Calculated properties

When trigonal NaSrRhF6 (space group P312, #149) is calculated with r²SCAN-L, the heat of formation is -2.8 eV per atom.
When unstrained PdSb2 (Pa-3) is measured, the band gap is 0 eV (a metal, no gap). When orthorhombic palladium diantimonide (space group Pnnm, #58) (+1.2% strain applied along the [010] axis) is calculated with vdW-DF3-opt2, the calculated band gap Eg is 0.0 eV.
We ran r²SCAN+D4 on monoclinic BaCa2I5Br (space group Cm, #8) and found that its calculated band gap Eg is 4.4 eV.
We ran HSE06 hybrid DFT on tetragonal TaRu2Cu (space group I-4m2, #119) and found that its incompressibility is 262 GPa.